formula; space group; method; result; experimental value
CdSrTl2Cl6; R-3; r2SCAN+rVV10 shifted to the HSE06 gap; "refractive index at 589 nm (across c) 1.91; refractive index at 589 nm (along c) 1.88"; -
SnP2O6F2; P-3; r2SCAN+rVV10 shifted to the HSE06 gap; "refractive index at 589 nm (across c) 1.58; refractive index at 589 nm (along c) 1.54"; -
SnAu2CaS4; I222; r2SCAN+rVV10 shifted to the HSE06 gap; "refractive index at 589 nm (along a) 2.82; refractive index at 589 nm (along b) 2.63; refractive index at 589 nm (along c) 2.71"; -
CsTl(BH4)2; R-3m; r2SCAN shifted to the HSE06 gap; "refractive index at 589 nm (across c) 1.73; refractive index at 589 nm (along c) 1.71"; -
TaInO4; C2/m; r2SCAN shifted to the HSE06 gap; "refractive index at 589 nm (at 14° from a) 1.93; refractive index at 589 nm (along b) 1.98; refractive index at 589 nm (at 31° from c) 1.99"; -
SrPrCuSe2S; Cmcm; r2SCAN shifted to the HSE06 gap; "refractive index at 589 nm (along a) 2.82; refractive index at 589 nm (along b) 2.74; refractive index at 589 nm (along c) 2.78"; -
C16H12N4O22Rb2U; P-1; r2SCAN+U shifted to the HSE06 gap; "refractive index at 589 nm (at 25° from a) 1.57; refractive index at 589 nm (at 23° from b) 1.73; refractive index at 589 nm (at 20° from c) 1.80"; -
C10H8N6Se2Zn; Cmce; r2SCAN+rVV10 shifted to the HSE06 gap; "refractive index at 589 nm (along a) 1.74; refractive index at 589 nm (along b) 1.88; refractive index at 589 nm (along c) 2.16"; -
AlMgFrF6; Imma; r2SCAN shifted to the HSE06 gap + SOC; "refractive index at 589 nm (along a) 1.48; refractive index at 589 nm (along b) 1.47; refractive index at 589 nm (along c) 1.47"; -
Pu2PbCs3O9; Cm; r2SCAN shifted to the HSE06 gap; "refractive index at 589 nm (at 6° from a) 2.33; refractive index at 589 nm (nearly perpendicular to the ab plane) 2.42; refractive index at 589 nm (along b) 2.45"; -
C16H14; P21; r2SCAN+rVV10 shifted to the HSE06 gap; "refractive index at 589 nm (at 39° from c) 1.83; refractive index at 589 nm (along b) 1.92; refractive index at 589 nm (at 19° from a) 2.03"; -
HgHI; C2; r2SCAN+rVV10 shifted to the HSE06 gap; "refractive index at 589 nm (at 20° from a) 2.37; refractive index at 589 nm (along b) 2.41; refractive index at 589 nm (at 19° from c) 2.95"; -
Cs3Ce2YSe6; C2/m; r2SCAN+rVV10 shifted to the HSE06 gap; "refractive index at 589 nm (perpendicular to the ab plane) 2.08; refractive index at 589 nm (along b) 2.15; refractive index at 589 nm (along a) 2.15"; -
Al4Y4O11; Pm; r2SCAN shifted to the HSE06 gap; "refractive index at 589 nm (along b) 2.12; refractive index at 589 nm (at 40° from c) 2.19; refractive index at 589 nm (at 40° from a) 2.31"; -
CoTlNaCl4; P21/m; r2SCAN+U+rVV10 shifted to the HSE06 gap; "refractive index at 589 nm (along b) 1.82; refractive index at 589 nm (at 4° from a) 1.83; refractive index at 589 nm (nearly perpendicular to the ab plane) 1.88"; -
C19H9F6O3P; R-3c; r2SCAN+rVV10 shifted to the HSE06 gap; "refractive index at 589 nm (across c) 2.27; refractive index at 589 nm (along c) 1.48"; -
HfV2F8; C2/m; r2SCAN+U shifted to the HSE06 gap; "refractive index at 589 nm (nearly perpendicular to the ab plane) 1.55; refractive index at 589 nm (along b) 1.59; refractive index at 589 nm (at 4° from a) 1.60"; -
Li2O2; P-62m; r2SCAN shifted to the HSE06 gap; "refractive index at 589 nm (across c) 1.51; refractive index at 589 nm (along c) 1.88"; -
FrCaBiCl6; P312; r2SCAN shifted to the HSE06 gap + SOC; "refractive index at 589 nm (across c) 1.82; refractive index at 589 nm (along c) 1.81"; -
Mn2LiNa3O6; C2/m; r2SCAN+U shifted to the HSE06 gap; "refractive index at 589 nm (nearly perpendicular to the ab plane) 2.09; refractive index at 589 nm (at 3° from a) 2.30; refractive index at 589 nm (along b) 2.32"; -
VBa2F8; C2/m; r2SCAN+U shifted to the HSE06 gap; "refractive index at 589 nm (at 24° from c) 1.57; refractive index at 589 nm (along b) 1.60; refractive index at 589 nm (at 64° from a) 1.60"; -
C14H14N2O6Sn; C2/c; r2SCAN+rVV10 shifted to the HSE06 gap; "refractive index at 589 nm (at 39° from c) 1.57; refractive index at 589 nm (at 20° from a) 1.92; refractive index at 589 nm (along b) 1.96"; -
Eu2O5C; Cmcm; r2SCAN shifted to the HSE06 gap; "refractive index at 589 nm (along a) 1.85; refractive index at 589 nm (along b) 1.95; refractive index at 589 nm (along c) 2.10"; -
ErSCl; Pmmn; r2SCAN+rVV10 shifted to the HSE06 gap; "refractive index at 589 nm (along a) 2.15; refractive index at 589 nm (along b) 2.27; refractive index at 589 nm (along c) 2.05"; -
CsHS3; P21; r2SCAN+rVV10 shifted to the HSE06 gap; "refractive index at 589 nm (at 7° from c) 1.95; refractive index at 589 nm (along b) 2.04; refractive index at 589 nm (nearly perpendicular to the bc plane) 2.11"; -
shcherbinaite (V2O5); -; r2SCAN+rVV10 shifted to the HSE06 gap; "refractive index at 589 nm (along a) 2.32; refractive index at 589 nm (along b) 2.42; refractive index at 589 nm (along c) 2.38"; refractive index = 2.42
calcite-type GaBO3; -; r2SCAN shifted to the HSE06 gap; "refractive index at 589 nm (across c) 1.84; refractive index at 589 nm (along c) 1.76"; -
MnRb2Br4; P21/m; r2SCAN+U+rVV10 shifted to the HSE06 gap; "refractive index at 589 nm (along b) 1.73; refractive index at 589 nm (at 37° from a) 1.73; refractive index at 589 nm (at 17° from c) 1.74"; -
CrKP2Se4S3; C2; r2SCAN+rVV10 shifted to the HSE06 gap; "refractive index at 589 nm (nearly perpendicular to the ab plane) 2.51; refractive index at 589 nm (at 3° from a) 2.72; refractive index at 589 nm (along b) 2.73"; -
C7H7MgNO6; C2/c; r2SCAN+rVV10 shifted to the HSE06 gap; "refractive index at 589 nm (perpendicular to the ab plane) 1.50; refractive index at 589 nm (along b) 1.86; refractive index at 589 nm (along a) 1.86"; -
Tm2S2ICl; Pmm2; r2SCAN+rVV10 shifted to the HSE06 gap; "refractive index at 589 nm (along a) 2.27; refractive index at 589 nm (along b) 2.28; refractive index at 589 nm (along c) 2.17"; -
ScCdKCl6; P-31c; r2SCAN+rVV10 shifted to the HSE06 gap; "refractive index at 589 nm (across c) 1.76; refractive index at 589 nm (along c) 1.73"; -